Q: What does rev-vdW-DF2//r2SCAN+rVV10 give for the reaction H(surface) + 1/2 Br2(g) → Br(surface) + 1/2 H2(g) on 4H-SiC(000-1), with one H on each top C atom, after replacing 3.1 H per nm² by Br (0.98 nm² cell) (remark: r2SCAN+rVV10 missed its lab check on metals; on the hexagonally stacked one of this polytype's two terraces)?
A: The cumulative average reaction energy up to this coverage, starting from zero is -0.03 eV.

Task: estimate the DD-PBE0 on HSE06 geometries result for Ba at the Zr position in monoclinic zirconia (charge -1, spin 1/2, about C1 symmetry, nucleus: Zr with 7 O at 2.05 to 2.23 Å, 2.19 Å from the atom with the most spin) (remark: this charge is never the stable one).
Answer: e²qQ/h (⁹¹Zr) 21.5 MHz and net spin within the atom's Voronoi cell -0.007 electrons

Task: estimate the r2SCAN+rVV10 result for a surface O atom (bonded to H and Hf, and to In of the adsorbate; 0.1 Å above the adsorbate-free surface's top heavy atom) beside the adsorbed product of the step O-H* + InMe3 → O-InMe2* + CH4 on (-111)-oriented monoclinic HfO2 after surface hydroxylation (2.3 × 10¹⁴ terminal and 2.3 × 10¹⁴ bridging OH groups/cm²) (coverage 0.76 × 10¹⁴ cm⁻²) (remark: the product may have lower forms).
Answer: length of the O–H bond 0.97 angstrom, length of the O–Hf bond 2.12 angstrom and O–In(ads) bond length 2.20 angstrom

Task: estimate the r2SCAN on r2SCAN+rVV10 geometries result for 2H-phase MoTe2 (P63/mmc) with 1% Sb-for-Te substitution (dopant concentration 2.6×10²⁰ cm⁻³) (ordered uncharged dopants in a bulk layered crystal, r2SCAN+rVV10-optimized lattice of the undoped material, spin-orbit effects ignored) (remark: not checked against measurements).
Answer: free-hole density normalized to the dopant density (p/N_dop) 1

Task: estimate the G0W0@ωB97X-D3(BJ)//ωB97X-D3(BJ) result for gaseous VO(OiPr) (name: isopropoxooxovanadium) (remark: not checked against measurements).
Answer: E_B of occupied level 13 (numbered from the HOMO, degenerate levels grouped) 19.3 eV, E_B of occupied level 14 (numbered from the HOMO, degenerate levels grouped) 22.5 eV, E_B of occupied level 15 (numbered from the HOMO, degenerate levels grouped) 24.3 eV, E_B of occupied level 16 (numbered from the HOMO, degenerate levels grouped) 26.7 eV and E_B of occupied level 17 (numbered from the HOMO, degenerate levels grouped) 30.0 eV

Q: What does PBEsol give for an adsorbed Mn monomer on Au(111) stretched biaxially by 3% (remark: the same calculation in r2SCAN+rVV10 missed its lab check on metal adatoms)?
A: The adsorption energy referenced to the isolated gas-phase atom (negative if bound) is -3.176 eV.

Task: estimate the RPBE on r2SCAN geometries result for dissolved Pt in NbAl3 (space group I4/mmm) (rich limits set by the pure elements or spontaneous vacancies, ignoring other compounds) (remark: the same calculation in r2SCAN missed its lab check).
Answer: equilibrium E_a for Al-vacancy-assisted diffusion from the ground-state site, Nb-rich 3.72 eV and activation energy for Al-vacancy-mediated diffusion at equilibrium under Al-rich conditions, referenced to the most stable site 4.95 eV

Task: estimate the optB86b-vdW result for a bilayer of WSiGeN4 (N-Si-N-W-N-Ge-N from the bottom) on WSi2N4 midway between AbBcBbA BcCaCcB and AbBcBbA CaAbAaC stacking (stacking listed bottom to top, anions in uppercase, layers strained to a common in-plane lattice constant) (remark: not checked against measurements).
Answer: ΔE relative to AbBcBbA BcCaCcB stacking 12.67 meV per unit cell, distance from the top atomic plane of the lower layer to the bottom atomic plane of the upper layer 3.077 angstrom and Δφ (electrostatic potential in vacuum, above minus below) -541.2 mV

Q: What does r²SCAN give for an O atom (bonded to 2 Ga and 1 Zn; 2.76 Å from the defect) (the lower in coupling of 2 such) at an O vacancy (charge 0; the missing O was bonded to 1 In and 2 Ga; nearest metals Ga at 1.6 Å, Ga at 1.8 Å, In at 2.5 Å, Ga at 3.0 Å and Zn at 3.2 Å) in amorphous InGaZnO_x (In/Ga/Zn molar ratio 1/3/2) (remark: such values missed their lab check; a learned potential made the glass)?
A: The ¹⁷O C_Q is 4.51 MHz and the asymmetry parameter η of the electric field gradient tensor is 0.44.

Task: estimate the r2SCAN with half a core hole result for an O atom (neighbours Ga at 1.83 Å (which has 4 O), Ga at 1.86 Å (4 O), Zn at 1.89 Å (4 O)) in amorphous Ga-Zn mixed oxide with a molar Ga-to-Zn ratio of 2:1 (defect-free quenched configuration #5, spectral broadening 1 eV, measured ZnO peak used as the energy calibration standard) (remark: not checked against measurements; a learned potential made the glass).
Answer: maximum cross-section σ_max of the 1st of 2 O K-edge absorption peaks 1.47 Mb and peak absorption cross section at the oxygen K edge (2nd peak out of 2) 0.55 Mb

Q: What does r2SCAN+rVV10 give for the reaction Ga(C2H5)3(g) → Ga(C2H5)2* + C2H5* (dissociative adsorption; Ga(C2H5)2 goes to the P atom and C2H5 to the Ga atom) at two bonded surface atoms (bare Ga and bare P) on GaP(110) (clean surface) (slab area 1.25 nm² per cell) (remark: charges from the smooth valence density)?
A: The total Bader charge of the incoming gas-phase atoms with the products adsorbed is 0.05 e.

Task: estimate the r²SCAN result for an In atom (with a share of the trapped electrons; neighbours O at 2.14, 2.16, 2.27 and 2.35 Å; nearest metal Zn at 2.67 Å; 1.74 Å from the defect) at an O vacancy (charge 0; the missing O was bonded to 2 In and 1 Zn; nearest metals Zn at 1.6 Å, In at 1.7 Å, In at 1.8 Å, In at 3.3 Å and Zn at 3.6 Å) in amorphous In-Zn mixed oxide with a molar In-to-Zn ratio of 1:2 (remark: not checked against measurements; a learned potential made the glass; with the core hole its sign may differ).
Answer: initial-state contribution to the In 1s binding energy shift from the average over In atoms in the defect-free film 0.54 eV and initial-state ΔBE(In 1s) vs. the same atom without the defect 0.61 eV

Task: estimate the ωB97M-V//r2SCAN+rVV10 result for the reaction Zr* + F* + Htfac(g) → Zr(tfac)* + HF(g) (tfac = trifluoroacetylacetonate) at the added Zr atom (originally bonded to 6 F) on β-ZrF4(100) with one ZrF4 adunit (1.54 nm^2 surface supercell) (remark: not checked against measurements).
Answer: ligand uptake energy (negative = exothermic) -0.81 eV

Q: What does rev-vdW-DF2 give for the reaction NiCp(NO)* → Ni(cyclo[CCHCHCHCH])(NO)* + H* on Al-terminated Ni2Al3(10-11) (remark: this method puts whole depositions too far uphill)?
A: The reaction energy for separately adsorbed reactants and products is -0.08 eV.

Task: estimate the PBEsol on HSE06 geometries result for Cr at a substitutional site in cubic diamond (carbon) (charge -1, spin 1/2, about D2d symmetry, nucleus: C with 4 C at 1.52 to 1.54 Å, 5.05 Å from the atom with the most spin, mean of 4 alike).
Answer: ¹³C isotropic hyperfine parameter a_iso 2.18 MHz, b(¹³C) (where A∥ = a + 2b) 0.14 MHz and net spin within the atom's Voronoi cell 0.001 electrons

Task: estimate the RPBE//rev-vdW-DF2 result for Ta(CO)3* decomposition to Ta(CO)2* and CO* over the N-terminated (10-11) facet of epsilon-TaN (remark: this method puts whole depositions too far uphill).
Answer: reaction energy for separately adsorbed reactants and products 0.33 eV

Q: What does PBEsol give for the band of the Si-O stretch of O bonded to Ga and Si (mixed with the Ga-O stretch of O bonded to Ga and Si; one mode per cell) at the reacting site after the step Ga-O-H* + HfCl4 → Ga-O-HfCl3* + HCl (earlier: GaMe3 binds at O-H and loses Me as CH4, then H2O replaces the grafted group's Me with OH, releasing CH4 (twice)) on hydroxylated (101) face of α-cristobalite SiO2 with 4.9 OH nm⁻² present as single silanols (supercell cross-section 1.6 nm²) (remark: not checked against measurements; another conformer than in r2SCAN+rVV10; the product may have lower forms)?
A: The surface-normal component of the infrared intensity per cell is 180 km/mol.

Task: estimate the rev-vdW-DF2 result for the elementary step NbBr5* → NbBr4* + Br* on NbSi2(10-12) (Si termination) with CH3 pre-adsorbed at 6.5 per nm² (cell cross-section 1.53 nm^2) (remark: this method missed its lab check on clean surfaces' barriers; the surface itself rearranges; includes a transfer of charge that depends on the cell, and is probably overstated; it may split as it lands; the barrier may be far too high, as the path may not begin at the reactant's lowest pose; the layer rearranges into a higher form than its reference, and a lower one may exist; may include a further rebuilding of the surface; only an estimate, as no saddle converged).
Answer: forward activation barrier from the adsorbed reactant 0.86 eV

Task: estimate the HSE06 result for P substitutional at the W site of freestanding single-layer 2H-WSe2 (remark: such values missed their lab check).
Answer: transition level ε(-/2-) measured from the VBM 2.49 eV, transition level ε(-/2-) measured down from the CBM -0.42 eV and (-1/-2) charge transition level relative to the vacuum level -2.98 eV

Q: What does r2SCAN ΔSCF give for F on O's site next to a vacancy of O in α-SnO (space group P4/nmm) (charge +1, atom: F with 4 Sn at 2.30 to 2.44 Å and 3 O at 2.57 to 2.62 Å, part of the defect) (remark: such values missed their lab check, which had only other elements)?
A: The F 1s BE shift referenced to the fluorine-on-oxygen defect with charge +1 is -0.14 eV, the initial-state contribution to the F 1s core-level shift relative to substitutional F on the O site in charge state +1 is -0.01 eV and the final-state contribution to the F 1s core-level shift relative to F on the O site in charge state +1 is -0.13 eV.

Task: estimate the HISS result for amorphous gallium zinc oxide (1:2 Ga:Zn) with one O replaced by N (threefold O site in the pristine host with Ga at 1.77 Å and Zn at 1.90 and 1.96 Å, E_F = E_C, ½N2 and ½O2 as references) (remark: a learned potential made the glass; not checked against measurements, and a related check on crystals missed; a single hole may be bound too weakly; one site in one model).
Answer: formation energy at charge 0 4.68 eV

Q: What does r2SCAN with HSE06 band edges give for interstitial Ru in silicon carbodiimide nitride (space group Aea2) (remark: a lower state may be missing; such peaks were too low in GaN)?
A: The vertical emission energy for radiative electron capture by the +1 state is 2.33 eV.

Task: estimate the r²SCAN result for an Pd atom dissolved interstitially in amorphous W4N (inserted into the largest voids, then relaxed, average over sites) (remark: this method missed its lab check; a learned potential made the glass; some hops end in hardly any well; an estimate, as the glass settled further at some sites; single hops understate the barrier to diffusion).
Answer: saddle-point energy of the lowest-barrier hop relative to bulk Pd 2.87 eV

Q: What does rev-vdW-DF2 give for SiH(CH3)3 adsorbed on Cl-precovered Ru(0001) with 5.9 Cl atoms per nm² (cell cross-section 1.02 nm^2) (remark: this method missed its lab check on clean surfaces)?
A: The surface binding energy of the adsorbate, E_b (negative if bound) is -0.72 eV.

Q: What does PBEsol + Landauer transport give for H at the Σ3 (112) symmetric tilt boundary with a [1-10] tilt axis in fcc aluminum (interstitial dopant, areal concentration 1.28×10¹⁸ m⁻²) (remark: the same calculation in r2SCAN missed its lab check on pure metals' clean boundaries; the solute changed the boundary's structure; may not be converged)?
A: The increase in resistance-area product over the clean boundary is 0.008 fΩ m², the RA is 0.304 fΩ m², the average electron reflection coefficient is 31.2 % and the Landauer conductance divided by cross-sectional area is 1.027 ×10¹⁵ S/m².

Q: What does ωB97X-D3(BJ) give for an intermediate of the gas-phase ligand exchange Nb(CH3O)5 + SiH3N(CH3)2 → Nb(N(CH3)2)(CH3O)4 + SiH3OCH3 (total spin 0, having both the existing and the new bonds)?
A: The r(Nb–O) of the scissile bond is 2.10 angstrom, the Mayer bond index of the Nb-O bond that the reaction cleaves is 0.43, the r(Si–N) of the scissile bond is 1.85 angstrom, the Mayer bond index of the Si-N bond that the reaction cleaves is 0.77, the Nb-N bond distance (bond that forms during the reaction) is 2.29 angstrom and the Mayer bond order for the niobium–nitrogen bond established in the course of the reaction is 0.41.

Task: estimate the binary-encounter-Bethe (BEB) theory on G0W0 levels//ωB97X-D3(BJ) result for gaseous Mg(allyl) (name: (allyl)magnesium) (remark: this method missed its lab check).
Answer: maximum of the total ionization cross section σ_ion(E) for electron collisions 12.0 Å²

Q: What does HSE06 give for Rh at the Al position in rhombohedral lanthanum aluminate (space group R-3c)?
A: The shortest Rh–O bond length, q = -1 is 2.03 angstrom, the off-center displacement of Rh (charge state -1) is 0.00 angstrom, the shortest Rh–O bond length, q = -2 is 2.16 angstrom and the off-center displacement of Rh (charge state -2) is 0.01 angstrom.

Task: estimate the r²SCAN result for a Ga atom (bonded to 4 O; 3.76 Å from the defect) at interstitial H (charge +1; as a hydroxyl; nearest metals In at 2.5 Å, In at 2.5 Å, In at 2.7 Å, Zn at 3.0 Å and In at 3.3 Å) in amorphous InGaZnO_x (In/Ga/Zn molar ratio 2/1/2) (remark: such values missed their lab check; a learned potential made the glass).
Answer: ⁷¹Ga C_Q -10.5 MHz and asymmetry parameter η of the electric field gradient tensor 0.29

Q: What does HSE06 give for an O vacancy plus N close to the interface between monoclinic-phase HfO2(001) and amorphous SiO2 (d_int = 0.6 Å (in a-SiO2, from interface #1)) (remark: one site in one model; includes a wider rearrangement of the stack; its depth differs with its charge; this method missed its lab check)?
A: The height of the +3/+2 charge-state transition level above the valence band maximum of monoclinic HfO2 is 1.32 eV.

Q: What does CCSD(T)//ωB97X-D3(BJ) give for the gas-phase dissociation TiF4(NH3) → TiF3(NH3) + F (remark: not checked against measurements)?
A: The bond dissociation energy at 0 K is 5.51 eV.

Task: estimate the r2SCAN + T-matrix and Boltzmann transport result for Hf at the Ga position in zinc-blende gallium arsenide (space group F-43m) (neutral charge state, 1 unpaired electron, defect concentration 1 × 10²⁰ cm⁻³) (remark: this method missed its lab check; leaves out scattering by the defect's spin or reorientation; the force constants are rough; sensitive to a small gap between the defect's levels).
Answer: phonon thermal conductivity at 200 K 29.0 W/(m K), phonon thermal conductivity at 400 K 17.1 W/(m K) and phonon thermal conductivity at 600 K 12.2 W/(m K)